DFT results

Q: What does r2SCAN+U+rVV10 shifted to the HSE06 gap give for Tl₂CoBr₂F₂ in C2/m?
A: The optical absorption edge at 1 μm⁻¹ (direct transitions only) is 4.25 eV, the calculated offset of the absorption onset above the band gap is 0.34 eV, the optical absorption edge at 10 μm⁻¹ (direct transitions only) is 4.85 eV, the α at 589 nm (direct transitions only) is 0.00 per μm and the η_max of an ideal 0.5 μm thick solar cell (direct transitions only) is 0.0 %.